r2SCAN run on Ca-Pt-Al compound CaPt2Al2 in I4/mmm, tetragonal finished: bulk modulus B0 = 105 GPa
r2SCAN run on Nb3Co2NiSi3 in Pnma finished: bulk modulus B0 = 226 GPa
r2SCAN run on lithium niobium oxide (Li2Nb3O6) in P-31m, trigonal finished: density = 5.52 g/cm3, energy above the lowest-energy combination of other phases = 73 meV/atom, cohesive energy = 6.18 eV/atom, density of states at the Fermi level = 0.16 per eV per atom
r2SCAN run on K3Ta8Te4Se6S6 in P-6m2, hexagonal (remark: the magnetic order is undecided) finished: magnetization M = 0.00 μB per atom